Computed values

crystal	system	method	remark	result
T-phase (P42/nmc) Hf₀.₅Zr₀.₅O₂ (110) film with 8 layers of metal ions and vacuum on both sides	pristine surface, alternating planes of hafnium and zirconium, indexed using lattice parameters 3.6, 3.6 and 5.2 Å	r2SCAN+rVV10	not checked against measurements; it may have no barrier to the lower form; only metastable; the k-mesh can miss a band edge	energy from the valence band maximum to the vacuum level (average of both surfaces) 7.41 eV; E_vac − E_CBM averaged over both faces 3.42 eV; calculated energy band gap (counting any surface states) 4.0 eV
freestanding (011)-oriented monoclinic ZrO₂ (P21/c) thin film with a thickness of 8 cation layers	after replacement of 1 O with 1 NH per 38 Å² on each of the two surfaces	r2SCAN+rVV10	the same calculation in HSE06 missed its lab check; sensitive to the arrangement of H; the k-mesh can miss a band edge	depth of the bulk valence band maximum below the average of the two surface vacuum levels 6.33 eV
a free-standing (111) film of 5 cation layers cut from rhombohedral (R3) HfO2	indexed on a 5.1 × 5.1 × 5.1 Å cell, with 1 × (OH⁻ added on the positive face and H⁺ added on the negative face) per 44 Å² cell, faces named by its polarization as cut	one-shot HSE06 on r2SCAN+rVV10 orbitals and geometries	not checked against measurements; the film left that phase as it relaxed, and what it became depends on the search; sensitive to the arrangement of H; the k-mesh can miss a band edge	ionization energy at the positive polar face 7.36 eV; ionization energy of the negative polar surface 6.82 eV; EA (positive polar face) 1.72 eV; Eea (negatively polarised face) 1.17 eV; calculated energy band gap (counting any surface states) 5.6 eV